Calculated properties

crystal	symmetry	method	result
Sc4Zn2InGa	R-3m	r²SCAN	intraband plasma frequency 2.79 eV; rms band velocity at the Fermi level 2.85 ×10⁵ m/s; product of electrical resistivity ρ and carrier mean free path λ 20.2 ×10⁻¹⁶ Ω m²; ω_p,min 2.56 eV; ω_p,max 2.90 eV; figure of merit ρλ along the optimal transport axis 18.8 ×10⁻¹⁶ Ω m²
AgAsS2	P2_1	r²SCAN	E_f -0.15 eV per atom